sulvanite VCu$_3$S$_4$; DFT-PBEsol; unit-cell parameter a: 5.335 angstrom; mass per unit volume: 4.043 g/cm³; mean nearest-neighbour distance: 2.235 angstrom [measured: a = 5.38 Å (H2_4, diffraction), density 3.92 g/cm³ (sulvanite, calculated from unit cell, X-ray)]
VRbCsF$_2$Br$_4$ (#119); DFT-PBEsol; net spin moment: 0.1 μB/atom
In$_2$SbAs (#187); DFT-r2SCAN; unit-cell parameter a: 4.099 angstrom; c lattice constant: 21.36 angstrom; mass per unit volume: 6.831 g/cm³; mean nearest-neighbour distance: 2.918 angstrom; shortest center-to-vertex distance in the As coordination polyhedron: 2.832 angstrom; longest As bond length in the first coordination shell: 2.935 angstrom
Fe$_2$Pb$_3$O$_4$Cl$_2$ (#139); BEEF-vdW (remark: doubtful: it includes the strain energy of another functional's geometry); formation energy from the elements: -1.1 eV/atom
Zr$_3$HfSTe$_7$ (#156), at 6 GPa; HSE12; electronic density of states near the Fermi level (within about 0.4 eV): 0.191 states/eV per atom
MgPb$_3$O (#221); MACE-MPA-0 (machine-learned potential); formation energy from the elements: -0.3 eV/atom
Hf5C4P (Immm); r2SCAN+D3(BJ)-ATM; electronic density of states near the Fermi level (within about 0.2 eV): 0.145 states/eV per atom
Zn$_4$Pd$_4$La$_3$ (#71); DFT-r2SCAN; electronic density of states near the Fermi level (within about 0.4 eV): 0.514 states/eV per atom; arithmetic mean of the Voigt and Reuss shear moduli: 18.16 GPa; Young's modulus (Voigt–Reuss–Hill average): 50.89 GPa; ν$_H$: 0.401; longitudinal sound speed in the polycrystalline material: 3.679 km s⁻¹; isotropic aggregate V$_S$: 1.493 km s⁻¹